Computed values

bare W(110), ethanethiol adsorbed, 1.13 nm² cell; RPBE//r²SCAN+rVV10 (remark: not checked against measurements); E_ads of the molecule (negative = bound): -0.89 eV